Computed values

Crystal & Case & Method & Remark & Result \\
\hline
the aqueous oxidation of the Si-H bond of SiH(SiH3)2-H (a cluster model of silicon) by H2O2 with F⁻ & 3 further explicit waters, etchant at 1 mol/L, its parts already together, multistep oxidation & ωB97M-V/SMD//B3LYP-D4 & this method missed its lab check & Gibbs free energy barrier at 25 °C (largest rise from the reactants or any preceding minimum) 125.5 kJ mol⁻¹; log10(k_Eyring/s⁻¹) per bond at 25 °C with 1 mol/L pre-associated etchant -9.2 \\
aqueous cleavage of the Si-O bond of Si(CH3)3-OSi(OH)3 (a cluster model of a silylated oxide or low-k film) by water (helped by ethylenediamine) & 3 added explicit waters, c(etchant) = 1 mol/L, along the associative path & LC-ωPBE-D3(BJ)/SMD//B3LYP-D4 & this method missed its lab check & Gibbs free energy barrier at 25 °C (largest rise from the reactants or any preceding minimum) 87.6 kJ mol⁻¹; common logarithm of the transition-state theory (TST) rate per bond per second in 1 molar etchant at 25 °C -2.6 \\
the aqueous cleavage of the Si-O bond of Si(OH)3-OAs(OH)2 (a cluster model of arsenic-doped oxide) by acid hydrolysis with H3O⁺ & 3 further explicit waters, etchant at 1 mol/L, associative path & ωB97M-V/C-PCM//B3LYP-D4 & this method missed its lab check; probably too high, as the hydronium must stay beside the bond & Gibbs free energy barrier at 25 °C (largest rise from the reactants or any preceding minimum) 76.5 kJ mol⁻¹; common logarithm of the transition-state theory (TST) rate per bond per second in 1 molar etchant at 25 °C -0.6 \\
aqueous oxidation of the Si-Si bond of SiF-Si at a corner of a ten-atom cage cut from silicon and capped with H, as on a (111) face (a cluster model of silicon) by HO2⁻ & stepwise oxidation mechanism, 3 additional explicit waters, etchant concentration 1 mol/L & PBE0-D3(BJ)/SMD//B3LYP-D4 & this method missed its lab check & Δ‡G at 25 °C (greatest increase from the reactants or any preceding local minimum, counting those off the path) 61.4 kJ mol⁻¹; common logarithm of the transition-state theory (TST) rate per bond per second in 1 molar etchant at 25 °C 2.0 \\
bond-breaking attack of aqueous HF2⁻ on the Si–Cl bond of a Si(OSiH3)3-Cl cluster modeling a residual Cl impurity in SiO2 & 3 added explicit waters, c(etchant) = 1 mol/L, along the associative path & ωB97M-V/C-PCM//B3LYP-D4 & this method missed its lab check & Gibbs free energy barrier at 25 °C (largest rise from the reactants or any preceding minimum) 43.3 kJ mol⁻¹; common logarithm of the transition-state theory (TST) rate per bond per second in 1 molar etchant at 25 °C 5.2 \\
Si-O bond breaking by H2SO4(aq) in SiO2 modeled as a SiF3-OSi(OH)3 cluster & associative mechanism, 3 additional explicit waters, preformed etchant complex at 1 mol/L & ωB97M-V/C-PCM//B3LYP-D4 & this method missed its lab check & Gibbs free energy barrier at 25 °C (largest rise from the reactants or any preceding minimum) 62.3 kJ mol⁻¹; log10(k_Eyring/s⁻¹) per bond at 25 °C with 1 mol/L pre-associated etchant 1.9 \\
wet chemical oxidation of the Si-Sn bond in SiGeSn (cluster model Si(OH)3-SnH3) by aqueous H2O2 & stepwise oxidation mechanism, 3 additional explicit waters, etchant concentration 1 mol/L & ωB97M-V/C-PCM//B3LYP-D4 & this method missed its lab check & Gibbs free energy barrier at 25 °C (largest rise from the reactants or any preceding minimum) 78.7 kJ mol⁻¹; common logarithm of the transition-state theory (TST) rate per bond per second in 1 molar etchant at 25 °C -1.0 \\
the aqueous cleavage of the Si-O bond of Si(OSiH3)F2-OSiH3 (a cluster model of SiO2) by HF & 6 further explicit waters, etchant at 1 mol/L, an alternative to the lowest path found, associative path & ωB97M-V/SMD//B3LYP-D4 & this method missed its lab check & Gibbs free energy barrier at 25 °C (largest rise from the reactants or any preceding minimum) 44.3 kJ mol⁻¹ \\
the aqueous cleavage of the Si-N bond of Si(OH)3-NHSiH3 (a cluster model of silicon nitride) by two HF & 3 further explicit waters, etchant at 1 mol/L, its parts already together, associative path & LC-ωPBE-D3(BJ)/SMD//B3LYP-D4 & this method missed its lab check; ωB97M-V's Si-N barriers are far below those from measured etch rates & Gibbs free energy barrier at 25 °C (largest rise from the reactants or any preceding minimum) 38.4 kJ mol⁻¹; log10(k_Eyring/s⁻¹) per bond at 25 °C with 1 mol/L pre-associated etchant 6.1 \\
aqueous cleavage of the Si-Cl bond of Si(OSiH3)2(OH)-Cl (a cluster model of SiO2 with leftover Cl) by water & extra explicit H2O: 3, medium: pure water, mechanism: associative & ωB97M-V/C-PCM//B3LYP-D4 & this method missed its lab check & Gibbs free energy barrier at 25 °C (largest rise from the reactants or any preceding minimum) 43.6 kJ mol⁻¹; log₁₀(k_TST/s⁻¹) per bond (pure H₂O, 25 °C) 5.2 \\
Al-O hydrolysis step in acidic wet etching of Al2O3 (modeled by the AlF2(H2O)-OAl(OH)2(H2O) cluster) with aqueous H3O⁺ & reactants plus 3 explicit H2O, etchant conc. 1 M, hydrolysis route & ωB97M-V/SMD//B3LYP-D4 & this method missed its lab check; the metal has fewer neighbors than in many solids, so may react far more easily than its film; the metal may hold too few waters; ωB97M-V's barriers on metals are below measured ones; forms with a further bridge, which can be much lower, were left out & Gibbs free energy barrier at 25 °C (largest rise from the reactants or any preceding minimum) 53.0 kJ mol⁻¹; common logarithm of the transition-state theory (TST) rate per bond per second in 1 molar etchant at 25 °C 3.5 \\
low-k OSG Si-O hydrolysis (aqueous, ethylenediamine-assisted, cluster model Si(OSiH3)2(CH3)-OSiH3) & with 3 extra explicit water molecules and 1 M etchant, via an associative route other than the lowest route identified & r2SCAN-D4/SMD//B3LYP-D4 & this method missed its lab check & Gibbs free energy barrier at 25 °C (largest rise from the reactants or any preceding minimum) 67.4 kJ mol⁻¹ \\